First-principles data

Compound  Space group  Case  Functional  Remark  Result  experiment
C5N4  R3c  +3% biaxial strain in the (11-20) plane  PBEsol+D3(BJ)  doubtful  hole effective mass (harmonic mean over directions) 3.515 mₑ  -
WSSe  Pm  +2.25% uniaxial strain parallel to [001]  r²SCAN+D3(BJ)  -  hole effective mass (harmonic mean over directions) 0.801 mₑ  -
C<sub>32</sub>H<sub>22</sub>CuN<sub>8</sub>O<sub>4</sub>S<sub>4</sub>  P1  at a pressure of 4 GPa  HSE06+D3(BJ)  doubtful: the cell isn't fully relaxed  hole effective mass (harmonic mean over directions) 2.893 mₑ; maximum site-projected spin moment 0.454 μ_B  -
CuAg<sub>3</sub>Hg<sub>2</sub>Si<sub>2</sub>S<sub>8</sub>  P1  at a pressure of 0.5 GPa  BEEF-vdW  -  hole effective mass (harmonic mean over directions) 0.726 mₑ  -
selenium monosulfide (SeS)  P1  +3% biaxial strain parallel to (001), zero out-of-plane strain  GLLB-SC  doubtful  hole effective mass (harmonic mean over directions) 1.040 mₑ  -
silver thiophosphate (Ag<sub>3</sub>PS<sub>4</sub>)  Pmn2<sub>1</sub>  -3.6% axial strain along [010] at fixed cross-section  PBEsol+D3  -  hole effective mass (harmonic mean over directions) 1.007 mₑ  -
Mg3SnSi2O8  C2/m  -  PBEsol  -  hole effective mass (harmonic mean over directions) 2.339 mₑ  -
MgZn<sub>5</sub>S<sub>4</sub>Se<sub>2</sub>  P3m1  at a pressure of 1 GPa  r2SCAN  -  hole effective mass (harmonic mean over directions) 0.458 mₑ  -
CaTe<sub>2</sub>O<sub>5</sub>  C2/c  -  LDA  -  hole effective mass (harmonic mean over directions) 2.002 mₑ  -
KF<sub>5</sub>  I4<sub>1</sub>/amd  -  r²SCAN+D3(BJ)  -  hole effective mass (harmonic mean over directions) 0.539 mₑ  -
CdS  R3m  +1.5% uniaxial strain along [1-100]  LDA  -  hole effective mass (harmonic mean over directions) 0.332 mₑ; E<sub>strain</sub> 0.842 meV per atom; σ (uniaxial, tension positive) 0.778 GPa  unstrained CdS (phase not stated): hole mass = 0.8 m_e (weighted average)
LiNaBi<sub>2</sub>S<sub>4</sub>  P2/m  -  mTASK  -  hole effective mass (harmonic mean over directions) 1.472 mₑ  -